Simulation summary

Crystal, Space group, System, Theory, Remark, Surface energy [J/m²]
Cr2GaN, P63/mmc, (10-12) surface, DFT (r2SCAN), -, 1.62
ZrCa2S4(201), #65, -, r2SCAN+rVV10, -, 0.55
ReTiCa2O6(100), #14, -, DFT (r2SCAN), -, 1.33
Nb2PbBa5S10(011), #42, -, DFT (r2SCAN), -, 0.40
germanium dioxide(311), #227, -, DFT (r2SCAN), -, 1.14
WPbBa2O6(210), #225, -, DFT (r2SCAN), perhaps lowered by a distortion, 0.37
Mn3YB2(11-21), #191, -, DFT (r2SCAN), -, 2.03
FeMnBiSr3Sb2O12(001), #9, -, DFT (r2SCAN), may be polar, 0.94
Ru2Fe2Li2O9(101), #60, -, DFT (r2SCAN), -, 1.09
NiNb3(111), #223, spin-restricted, DFT (r2SCAN), -, 2.43
chalcopyrite MgSiN2, I-42d, (102) surface, r2SCAN+rVV10, -, 2.57
GaZnMn6Nb6Si4(131), #25, -, DFT (r2SCAN), -, 2.04
dry ice (carbon dioxide), -, (201) surface, r2SCAN+rVV10, -, 0.15
tau-Co20Ti3B6(110), -, -, DFT (r2SCAN), -, 2.77
BaSbSe2S(001), #14, -, r2SCAN+rVV10, -, 0.21
ordered Mn2Co4SiAs0.5P0.5(102), #123, -, DFT (r2SCAN), -, 2.17
Co2MoTiGe2(111), #112, spin-restricted, r2SCAN+rVV10, may be polar, 2.83
orthorhombic BaSi2, Pnma, (210) surface, DFT (r2SCAN), -, 0.48
Mn2CuS3(130), #72, -, DFT (r2SCAN), may be polar, 0.72
Ru3La2Ge(01-12), #166, -, DFT (PBEsol), -, 1.44
KTlBiF6, Pc, (100) surface, DFT (r2SCAN), may be polar, 0.84
VThO4(103), #88, -, DFT (r2SCAN), -, 1.06
Nb4V12BeB9, P4/mcc, (112) surface, DFT (r2SCAN), -, 3.27
SnNbMn2(100), #225, -, r2SCAN+rVV10, -, 1.75